Calculated properties

Compound & Space group & System & Method & Result \\
\hline
cubic SnRb$_{2}$Cl$_{6}$ & Fm-3m & on the lattice of Rb2SnBr6 & r²SCAN & average nearest-neighbor distance ⟨d$_{NN}$⟩ 2.760 Å; average first-shell bond length around the Cl site 2.460 Å \\
tetragonal ZrTiSr$_{2}$O$_{6}$ & P4/mmm & - & r²SCAN & mean atomic volume 13.1 Å³/atom \\